DFT results

barium tantalum oxide (Ba5Ta4O15) [P-3m1] | r²SCAN | O rms vibrational amplitude per axis at 0 K 5.8 pm | O rms vibrational amplitude per axis at room temperature 8.7 pm | Ba rms vibrational amplitude per axis at 0 K 3.6 pm | Ba rms vibrational amplitude per axis at room temperature 8.0 pm | Ta rms vibrational amplitude per axis at 0 K 2.7 pm | Ta rms vibrational amplitude per axis at room temperature 5.7 pm
MnPSe3 [C2/m] | r²SCAN+rVV10 | square root of the per-axis mean-square displacement (MSD) of Mn at 298 K 0.133 Å | square root of the per-axis mean-square displacement (MSD) of P at 298 K 0.102 Å | square root of the per-axis mean-square displacement (MSD) of Se at 298 K 0.115 Å
tetragonal BLiO2, electrons in the conduction band | r²SCAN + spin-orbit coupling | S at carrier concentration 1e+18 cm⁻³ and T = 600 K -503 μV/K | S at carrier concentration 1e+19 cm⁻³ and T = 600 K -307 μV/K | S at carrier concentration 1e+20 cm⁻³ and T = 600 K -130 μV/K
Ba5N6Si2 [P2_12_12_1] | r²SCAN | frequency of the strongest IR mode 752 cm-1 | IR intensity of the most intense mode 1681 km/mol | combined IR intensity of all vibrational modes 14754 km/mol | highest polar LO phonon frequency 820 cm-1